{"formula": "WSi2", "sg": "I4/mmm", "case": "substitutional nickel impurity at the silicon site, rich limits set by the pure elements or spontaneous vacancies, ignoring other compounds", "xc": "RPBE on r²SCAN geometries", "remark": "not checked against measurements; may not be converged with the cell's size", "solution energy (W-rich, Ni from bulk Ni) [eV]": 0.51, "solution energy (Si-rich, Ni from bulk Ni) [eV]": 0.96}
{"formula": "amorphous oxide of In and Ga in the atomic ratio 2:1", "case": "O atom (bonded to 3 In and 1 Ga; 2.40 Å from the defect) at interstitial H (charge -1; as H on metal; nearest metals In at 1.9 Å, In at 2.0 Å, In at 2.4 Å, Ga at 2.7 Å and Ga at 3.2 Å)", "xc": "r2SCAN", "remark": "not checked against measurements; a learned potential made the glass; usually not the lowest form at this charge; without the cell's charged background, about 0.2 eV higher per unit of positive charge; with the core hole its sign may differ", "initial-state O 1s binding-energy shift (relative to its element's mean in the defect-free film) [eV]": -0.01, "initial-state O 1s binding-energy shift (relative to the same atom without the defect) [eV]": -0.11}
{"formula": "the reaction SiCl2N(CH3)2* → N(CH3)2* + SiCl2* on Si-terminated TiSi(210) (axes b < c < a)", "xc": "harmonic transition-state theory on RPBE//rev-vdW-DF2", "log10 of the forward rate constant in s⁻¹ (200 °C)": 7.6, "log10 of the forward rate constant in s⁻¹ (300 °C)": 8.6, "log10 of the forward rate constant in s⁻¹ (400 °C)": 9.4, "log10 of the backward rate constant in s⁻¹ (300 °C, per site at unit coverages)": 11.8}
{"formula": "α-cristobalite SiO2(101) with 4.9 single silanols per nm²", "case": "N atom (in C12H31MoN4; bonded to 2 C and Mo; N-C 1.45 to 1.46 Å, N-Mo 1.96 Å) of the adsorbed product of the step O-H* + Mo(NtBu)2(NMe2)2 → O-Mo(NtBu)(NHtBu)(NMe2)2*, coverage 0.61 per nm²", "xc": "HSE06 ΔSCF on r²SCAN+rVV10 geometries", "remark": "not checked against measurements; the product may have lower forms", "core-level N 1s binding-energy shift (relative to N bonded to 2 C and Mo in gaseous Mo(NtBu)2(NMe2)2) [eV]": 0.70}